formula; symmetry; functional; calculated direct gap Eg,dir [eV]
Zn3SeTe2; P3m1; SCAN; 0.877